{"compound": "YF3(010) with a single extra YF3 formula unit", "system": "reaction Y* + 3 F* + 3 Hhfac(g) → Y(hfac)3(g) + 3 HF(g) at the added Y atom (originally bonded to 6 F), surface area of 1.66 nm² per cell", "method": "ωB97M-V//r²SCAN+rVV10", "remark": "r2SCAN+rVV10 missed its lab check on which materials etch", "overall reaction energy per atom removed [eV]": 1.41}
{"compound": "diamond (C)", "system": "Be-vacancy complex, ground-state structure at each charge state q", "method": "HSE06", "relaxation volume ΔV_rel of the -1 charge state, Fermi energy at the valence band edge [Å^3]": 0.8, "charge-state -1 relaxation volume, Fermi level pinned to the conduction band edge [Å^3]": -0.1, "lower bound over defect orientations of the formation energy change per unit tensile biaxial strain in the (001) plane, charge -1, Fermi level at VBM [meV/%]": -53, "max. slope of formation energy vs. (001) biaxial tensile strain across orientational variants of the defect, q = -1, EF = VBM [meV/%]": -18, "rate of change of the formation energy with uniaxial-stress tensile strain along [110], q = -1, Fermi energy at the valence band edge, lowest value over orientations [meV/%]": -140, "max ∂E_form/∂ε for [110] uniaxial stress, tension positive, maximum taken over orientations, charge state q = -1, εF = VBM [meV/%]": 87}
{"compound": "gas-phase formation of ScBrCl2 and HBr from ScBr2Cl and HCl by protonolysis", "method": "collision-limit rate theory on r²SCAN-D4//ωB97X-D3(BJ)", "remark": "the same calculation in ωB97M-V missed its lab check on rates; no saddle was found, and the real rate may be far lower", "log10 of an upper limit on the rate constant (cm³ molecule⁻¹ s⁻¹) at 100 °C in the high-pressure limit": -9.7, "log10 of an upper limit on the rate constant (cm³ molecule⁻¹ s⁻¹) at 200 °C in the high-pressure limit": -9.7, "log10 of an upper limit on the rate constant (cm³ molecule⁻¹ s⁻¹) at 300 °C in the high-pressure limit": -9.6, "log10 of an upper limit on the rate constant (cm³ molecule⁻¹ s⁻¹) at 400 °C in the high-pressure limit": -9.6}
{"compound": "As2Se3 in non-crystalline form", "system": "one NH3 molecule, at the bottleneck in one periodic cell, closest contact 2.57 Å between H of the gas and Se of the glass, opening centred 2.03 Å from the nearest atom of the undisturbed structure", "method": "r²SCAN on r²SCAN+rVV10 geometries", "remark": "not checked against measurements; a learned potential made the glass; a lower path may be missing", "percolation barrier for permeation through the glass, measured from the free gas [eV]": 0.68, "migration energy Em (deepest site to the peak of the lowest-barrier path across the glass) [eV]": 1.17}